DFT results

1. monopotassium phosphate(110) (Fdd2): DFT-r2SCAN γ_surf 0.3 J/m^2